Calculated properties

Formula; Case; Theory; Remark; Nuclear quadrupole coupling constant C_Q of ⁶⁷Zn [MHz]; Electric field gradient asymmetry parameter
non-crystalline InGaZnO₄; "Zn atom (bonded to 5 O; 3.94 Å from the defect) at interstitial H (charge -1; as a hydroxyl; nearest metals Ga at 2.5 Å, Zn at 2.7 Å, In at 3.0 Å, In at 3.2 Å and Zn at 3.6 Å)"; r2SCAN meta-GGA; "such values missed their lab check; a learned potential made the glass; metals trap two of the electrons, and in HSE06 such forms are almost never as stable as charge +1; includes a lasting rearrangement of the glass"; 22.4; 0.73